Computed values

* Ba2ZnCd in P4/mmm: GGA-PBEsol elastic constant C$_{13}$ 15.81 GPa, elastic constant C$_{33}$ 42.05 GPa, elastic constant C$_{44}$ 19.83 GPa, direction-averaged Drude plasma frequency 4.737 eV, ħω_p,ab 4.708 eV, ω$_p$ ∥ c 4.793 eV
* Zn$_2$CdMgTe$_4$ in No. 121: GGA-PBEsol elastic constant C$_{13}$ 36.64 GPa, elastic constant C$_{33}$ 61.36 GPa, elastic constant C$_{44}$ 22.43 GPa, Poisson's ratio (Voigt–Reuss–Hill average) 0.328, longitudinal sound velocity v$_l$ (polycrystalline) 3.558 km s⁻¹, shear sound speed (polycrystalline) 1.801 km s⁻¹
* GaCo$_2$Mg$_3$ in No. 123: GGA-PBEsol elastic constant C$_{13}$ 65.23 GPa, elastic constant C$_{33}$ 74.71 GPa, elastic constant C$_{44}$ 72.44 GPa, highest spin magnetic moment among all atomic sites 0.529 μB, Poisson's ratio (Voigt–Reuss–Hill average) 0.290, longitudinal sound velocity v$_l$ (polycrystalline) 4.995 km s⁻¹
* Pd$_5$Mn in No. 189: GGA-PBEsol (remark: not the ground state) elastic constant C$_{13}$ 132.4 GPa, elastic constant C$_{33}$ 293.0 GPa, elastic constant C$_{44}$ 49.46 GPa, highest spin magnetic moment among all atomic sites 3.954 μB, Poisson's ratio (Voigt–Reuss–Hill average) 0.369, longitudinal sound velocity v$_l$ (polycrystalline) 4.761 km s⁻¹
* TiSi4C5 in P3m1: GFN1-xTB (tight binding) elastic constant C$_{13}$ 95.73 GPa, elastic constant C$_{33}$ 355.1 GPa, elastic constant C$_{44}$ 68.94 GPa, Poisson's ratio (Voigt–Reuss–Hill average) 0.282
* ScS in No. 194: r2SCAN meta-GGA elastic constant C$_{13}$ 79.27 GPa, elastic constant C$_{33}$ 202.1 GPa, elastic constant C$_{44}$ 87.62 GPa, Poisson's ratio (Voigt–Reuss–Hill average) 0.235, longitudinal sound velocity v$_l$ (polycrystalline) 7.401 km s⁻¹, shear sound speed (polycrystalline) 4.357 km s⁻¹
* Sc$_4$Ca$_3$O$_9$ in No. 148: GGA-PBEsol elastic constant C$_{13}$ 73.92 GPa, elastic constant C$_{33}$ 297.7 GPa, elastic constant C$_{44}$ 47.80 GPa, Poisson's ratio (Voigt–Reuss–Hill average) 0.303, longitudinal sound velocity v$_l$ (polycrystalline) 8.019 km s⁻¹, shear sound speed (polycrystalline) 4.265 km s⁻¹
* MnBaP in No. 129: HSE06 hybrid DFT (remark: doubtful: it relaxed to a cell whose proportions differ from the given one's by over 8%) elastic constant C$_{13}$ 9.72 GPa, elastic constant C$_{33}$ 28.29 GPa, elastic constant C$_{44}$ 6.69 GPa, highest spin magnetic moment among all atomic sites 4.315 μB, Poisson's ratio (Voigt–Reuss–Hill average) 0.241
* Sc2SnAs in R-3m: GGA-PBEsol elastic constant C$_{13}$ 59.27 GPa, elastic constant C$_{33}$ 128.0 GPa, elastic constant C$_{44}$ 53.30 GPa, direction-averaged Drude plasma frequency 3.564 eV, orientationally averaged ρλ figure of merit 21.12 10⁻¹⁶ Ω m², product of resistivity and electron mean free path in the ab plane 17.62 10⁻¹⁶ Ω m²
* TlLi$_2$PBr$_6$ in No. 148: GGA-PBEsol elastic constant C$_{13}$ 8.52 GPa, elastic constant C$_{33}$ 22.86 GPa, elastic constant C$_{44}$ 7.19 GPa, Poisson's ratio (Voigt–Reuss–Hill average) 0.263, longitudinal sound velocity v$_l$ (polycrystalline) 2.610 km s⁻¹, shear sound speed (polycrystalline) 1.481 km s⁻¹
* Mn$_3$Cd$_3$S$_2$Se$_4$ in No. 164: r2SCAN meta-GGA (remark: not the ground state) elastic constant C$_{13}$ 52.24 GPa, elastic constant C$_{33}$ 125.7 GPa, elastic constant C$_{44}$ 36.57 GPa, highest spin magnetic moment among all atomic sites 4.632 μB, Poisson's ratio (Voigt–Reuss–Hill average) 0.294, longitudinal sound velocity v$_l$ (polycrystalline) 4.601 km s⁻¹
* Cu$_2$RhAu in No. 123: HISS (remark: doubtful: it relaxed to a cell whose proportions differ from the given one's by over 8%) elastic constant C$_{13}$ 160.7 GPa, elastic constant C$_{33}$ 178.4 GPa, elastic constant C$_{44}$ 104.7 GPa, Poisson's ratio (Voigt–Reuss–Hill average) 0.370, longitudinal sound velocity v$_l$ (polycrystalline) 4.222 km s⁻¹, shear sound speed (polycrystalline) 1.917 km s⁻¹
* Ti$_2$CaSrN$_4$ in No. 99: GGA-PBEsol elastic constant C$_{13}$ 79.74 GPa, elastic constant C$_{33}$ 207.7 GPa, elastic constant C$_{44}$ 50.43 GPa, Poisson's ratio (Voigt–Reuss–Hill average) 0.373
* AlIr$_2$Mo in No. 123: r2SCAN meta-GGA elastic constant C$_{13}$ 204.2 GPa, elastic constant C$_{33}$ 435.3 GPa, elastic constant C$_{44}$ 201.1 GPa, Poisson's ratio (Voigt–Reuss–Hill average) 0.252, longitudinal sound velocity v$_l$ (polycrystalline) 5.913 km s⁻¹, shear sound speed (polycrystalline) 3.405 km s⁻¹
* LuLiC$_2$O$_6$ in No. 148: GGA-PBEsol elastic constant C$_{13}$ 28.17 GPa, elastic constant C$_{33}$ 87.54 GPa, elastic constant C$_{44}$ 24.74 GPa, Poisson's ratio (Voigt–Reuss–Hill average) 0.270, longitudinal sound velocity v$_l$ (polycrystalline) 4.650 km s⁻¹, shear sound speed (polycrystalline) 2.609 km s⁻¹
* SnMgGe$_2$O$_6$ in No. 146: rVV10 elastic constant C$_{13}$ 14.82 GPa, elastic constant C$_{33}$ 54.85 GPa, elastic constant C$_{44}$ 20.98 GPa, Poisson's ratio (Voigt–Reuss–Hill average) 0.231
* Cd4S2SeTe in I-4: GGA-PBEsol elastic constant C$_{13}$ 47.13 GPa, elastic constant C$_{33}$ 64.84 GPa, elastic constant C$_{44}$ 23.39 GPa, Poisson's ratio (Voigt–Reuss–Hill average) 0.363, longitudinal sound velocity v$_l$ (polycrystalline) 3.712 km s⁻¹, shear sound speed (polycrystalline) 1.719 km s⁻¹
* CaKSb in No. 129: GGA-PBEsol elastic constant C$_{13}$ 15.16 GPa, elastic constant C$_{33}$ 33.52 GPa, elastic constant C$_{44}$ 6.81 GPa, Poisson's ratio (Voigt–Reuss–Hill average) 0.289, longitudinal sound velocity v$_l$ (polycrystalline) 3.365 km s⁻¹, shear sound speed (polycrystalline) 1.833 km s⁻¹
* Mo$_2$WNb in No. 123: GGA-PBEsol elastic constant C$_{13}$ 164.2 GPa, elastic constant C$_{33}$ 475.5 GPa, elastic constant C$_{44}$ 100.2 GPa, Poisson's ratio (Voigt–Reuss–Hill average) 0.306, longitudinal sound velocity v$_l$ (polycrystalline) 5.912 km s⁻¹, shear sound speed (polycrystalline) 3.127 km s⁻¹
* CuPtPd$_2$ in No. 123: HSE06 hybrid DFT elastic constant C$_{13}$ 150.9 GPa, elastic constant C$_{33}$ 213.3 GPa, elastic constant C$_{44}$ 75.12 GPa, Poisson's ratio (Voigt–Reuss–Hill average) 0.379, longitudinal sound velocity v$_l$ (polycrystalline) 4.244 km s⁻¹, shear sound speed (polycrystalline) 1.873 km s⁻¹
* Cr2Ga in I4/mmm: GGA-PBEsol elastic constant C$_{13}$ 146.9 GPa, elastic constant C$_{33}$ 303.3 GPa, elastic constant C$_{44}$ 101.3 GPa, Poisson's ratio (Voigt–Reuss–Hill average) 0.285, longitudinal sound velocity v$_l$ (polycrystalline) 6.650 km s⁻¹, shear sound speed (polycrystalline) 3.648 km s⁻¹
* Cu$_2$RhIr in No. 99: GGA-PBEsol elastic constant C$_{13}$ 190.6 GPa, elastic constant C$_{33}$ 257.0 GPa, elastic constant C$_{44}$ 142.6 GPa, direction-averaged Drude plasma frequency 4.794 eV, ħω_p,ab 4.826 eV, ω$_p$ ∥ c 4.730 eV
* AuPd$_2$Pt in No. 123: GGA-PBEsol elastic constant C$_{13}$ 202.3 GPa, elastic constant C$_{33}$ 251.8 GPa, elastic constant C$_{44}$ 83.86 GPa, direction-averaged Drude plasma frequency 6.767 eV, ħω_p,ab 6.821 eV, ω$_p$ ∥ c 6.657 eV
* YAuSe2 in R-3m: GGA-PBEsol elastic constant C$_{13}$ 50.50 GPa, elastic constant C$_{33}$ 173.7 GPa, elastic constant C$_{44}$ 1.37 GPa, Poisson's ratio (Voigt–Reuss–Hill average) 0.432
* AlIn$_2$P$_2$As in No. 156: GGA-PBEsol elastic constant C$_{13}$ 38.02 GPa, elastic constant C$_{33}$ 129.3 GPa, elastic constant C$_{44}$ 29.91 GPa, Poisson's ratio (Voigt–Reuss–Hill average) 0.286, empirical Vickers hardness estimate 5.167 GPa, longitudinal sound velocity v$_l$ (polycrystalline) 5.067 km s⁻¹
* CaInSe2 in P4/mmm: GGA-PBEsol elastic constant C$_{13}$ 38.41 GPa, elastic constant C$_{33}$ 82.32 GPa, elastic constant C$_{44}$ 14.23 GPa, Poisson's ratio (Voigt–Reuss–Hill average) 0.329, longitudinal sound velocity v$_l$ (polycrystalline) 4.009 km s⁻¹, shear sound speed (polycrystalline) 2.025 km s⁻¹
* Al$_2$Ga$_3$BP$_6$ in No. 156: GGA-PBEsol elastic constant C$_{13}$ 47.09 GPa, elastic constant C$_{33}$ 200.2 GPa, elastic constant C$_{44}$ 47.44 GPa, Poisson's ratio (Voigt–Reuss–Hill average) 0.259, empirical Vickers hardness estimate 7.976 GPa, longitudinal sound velocity v$_l$ (polycrystalline) 6.928 km s⁻¹
* ZnZr$_2$N in No. 166: GGA-PBEsol elastic constant C$_{13}$ 89.56 GPa, elastic constant C$_{33}$ 197.6 GPa, elastic constant C$_{44}$ 59.97 GPa, direction-averaged Drude plasma frequency 3.853 eV, ħω_p,ab 4.035 eV, ω$_p$ ∥ c 3.460 eV
* Ba$_4$PBiO in No. 107: HSEsol elastic constant C$_{13}$ 22.74 GPa, elastic constant C$_{33}$ 69.03 GPa, elastic constant C$_{44}$ 17.13 GPa, Poisson's ratio (Voigt–Reuss–Hill average) 0.284, longitudinal sound velocity v$_l$ (polycrystalline) 3.400 km s⁻¹, shear sound speed (polycrystalline) 1.868 km s⁻¹
* ZnRh$_2$Mo in No. 123: HSE06 hybrid DFT elastic constant C$_{13}$ 177.7 GPa, elastic constant C$_{33}$ 309.6 GPa, elastic constant C$_{44}$ 145.1 GPa, Poisson's ratio (Voigt–Reuss–Hill average) 0.284, longitudinal sound velocity v$_l$ (polycrystalline) 5.968 km s⁻¹, shear sound speed (polycrystalline) 3.277 km s⁻¹
* Pt$_4$Zr$_3$As$_4$ in No. 121: GGA-PBEsol elastic constant C$_{13}$ 107.0 GPa, elastic constant C$_{33}$ 168.2 GPa, elastic constant C$_{44}$ 51.69 GPa, Poisson's ratio (Voigt–Reuss–Hill average) 0.350, longitudinal sound velocity v$_l$ (polycrystalline) 4.293 km s⁻¹, shear sound speed (polycrystalline) 2.061 km s⁻¹
* Al$_2$NbNi in No. 123: GGA-PBEsol elastic constant C$_{13}$ 116.2 GPa, elastic constant C$_{33}$ 240.5 GPa, elastic constant C$_{44}$ 116.6 GPa, direction-averaged Drude plasma frequency 4.454 eV, ħω_p,ab 4.479 eV, ω$_p$ ∥ c 4.404 eV